With finite-field PBEsol, we obtain for those unreacted Si-H bonds that were held in place (14 per cell) around the step GeH3* → GeH* + H2(g) (at the two atoms of one dimer (Ge-GeH3 and Ge-H)) on otherwise H-covered Si(001)-2×1 (2.4 nm² cell) (remark: not checked against measurements; each bond is taken as a local mode) a total stretching-mode intensity I_IR before the reaction step (surface-normal field) of 165 km/mol.
Calculations on those unreacted O-H bonds that were held in place (4 per cell) around the step O-H* + HfCp2Me2 → O-Hf(C5H5)2Me* + CH4 on α-cristobalite SiO2(101) with 4.9 single silanols per nm² (1.6 nm² cell) with finite-field PBEsol (remark: not checked against measurements; the product may have lower forms; each bond is taken as a local mode) yield a total IR intensity of their stretching modes after the reaction step (electric field normal to the surface) of 25 km/mol.
Calculations on those unreacted O-H bonds that were held in place (15 per cell) around the step O-H* + MoCl5 → O-MoCl4* + HCl on hydroxylated α-Al2O3(0001) surface with 15.3 bridging OH groups per nm² (computational cell 1.4 nm² in area) with finite-field PBEsol (remark: not checked against measurements; each bond is taken as a local mode) yield a total stretching-mode intensity I_IR before the reaction step (surface-normal field) of 85 km/mol.
With finite-field PBEsol, we obtain for those unreacted N-H bonds that were held in place (15 per cell) around the step N-HfCl(NH2)2* + NH3 → N-Hf(NH2)3* + HCl (earlier: HfCl4 binds at N-H and loses Cl as HCl, then NH3 replaces the grafted group's Cl with NH2, releasing HCl (twice)) on β-Si3N4(0001) with 6.0 NH2 and 6.0 NH per nm² (1.5 nm² cell) (remark: not checked against measurements; the product may have lower forms; each bond is taken as a local mode) a total IR intensity of their stretching modes after the reaction step (electric field normal to the surface) of 148 km/mol.
With finite-field PBEsol, we obtain for those unreacted Ge-H bonds that were held in place (8 per cell) around the step AsH3(g) + H* → AsH2* + H2(g) (at a surface Ge atom) on H-covered Ge(111) (1.2 nm² cell) (remark: not checked against measurements; each bond is taken as a local mode) a total stretching-mode intensity I_IR before the reaction step (surface-normal field) of 191 km/mol.
With finite-field PBEsol, we obtain for those unreacted Si-H bonds that were held in place (8 per cell) around the step Si-H* + SiMe3(NMe2) → Si-SiMe3* + HNMe2 on 4H-SiC(0001) surface with each topmost Si atom terminated by one H (computational cell 1.0 nm² in area) (remark: not checked against measurements; each bond is taken as a local mode) a total stretching-mode intensity I_IR before the reaction step (surface-normal field) of 100 km/mol.